Calculated properties

compound, symmetry, case, method, remark, result
PbAg2Se2, I4/mmm, -, hybrid DFT (HSE06), -, calculated smallest valence-to-conduction band gap at the same k-point 0.769 eV; median ħω of optical transitions 3.387 eV
TaN, I41md, -, HSEsol, -, calculated smallest valence-to-conduction band gap at the same k-point 1.354 eV
ordered Sr2ZnSb0.5As0.5Bi, Cm, -, PBE0, -, calculated smallest valence-to-conduction band gap at the same k-point 1.335 eV
ordered In0.25Al0.5Ga0.25As0.5Sb0.5, Pm, -1.5% isotropic strain within the (010) plane, GW (G0W0@r2SCAN), -, calculated smallest valence-to-conduction band gap at the same k-point 0.842 eV
CaSnSe2, R-3m, cell parameters taken from SrSnSe2, HSE12, -, calculated smallest valence-to-conduction band gap at the same k-point 1.741 eV
AgZn2InSe4, I-42m, -, hybrid DFT (HSE06), -, calculated smallest valence-to-conduction band gap at the same k-point 1.482 eV; orientationally averaged effective hole mass (harmonic average) 0.278 m_e
Cs2HgClBr3, Immm, -0.5% isotropic strain within the (100) plane, DFT (r2SCAN), -, calculated smallest valence-to-conduction band gap at the same k-point 2.482 eV
GeIBr2, C2/m, -, RS-DDH, -, calculated smallest valence-to-conduction band gap at the same k-point 4.562 eV
K4H2ClBr, P2/m, at 2 GPa, evGW0@r2SCAN, -, calculated smallest valence-to-conduction band gap at the same k-point 7.210 eV
ordered Ga0.5Al0.5N, P3m1, -, PBE0@PBE, -, calculated smallest valence-to-conduction band gap at the same k-point 4.893 eV
CN, Pnnm, +1% biaxial strain in the (010) plane, DD-r2SCANH, -, calculated smallest valence-to-conduction band gap at the same k-point 6.219 eV
BaAs3, C2/m, "under biaxial strain of +1.6% in the (001) plane, other dimensions fixed", HSE12s+SOC, doubtful, calculated smallest valence-to-conduction band gap at the same k-point 0.221 eV